DFT results

LaRh₃B₂ (P6/mmm, hexagonal), neutral V_La / r2SCAN meta-GGA / ΔM_tot per vacancy: 0.00 μ_B
Ba₂Sr₆Ni (Fm3̄m, cubic) / r2SCAN meta-GGA / theoretical density: 3.05 g cm⁻³ / formation energy with respect to competing phases: 29 meV/atom / E_coh per atom: 2.16 eV/atom / density of states at the Fermi level: 0.69 per eV per atom